DFT results

Ca2Rh2B (C2/c) was studied in DFT (r2SCAN), where its average imaginary part of the interband relative permittivity (800–2500 nm) equals 24.
Within r2SCAN+rVV10, Pd4Sr3Sb4 (Pmmm, no. 47) is found to have an average imaginary part of the interband relative permittivity (800–2500 nm) of 17.
Within DFT (r2SCAN), Ir2La2Si2B (C2/m, no. 12) is found to have an average imaginary part of the interband relative permittivity (800–2500 nm) of 23.
Within DFT (r2SCAN), Ni3CuSi6 (R-3m) is found to have an average imaginary part of the interband relative permittivity (800–2500 nm) of 17.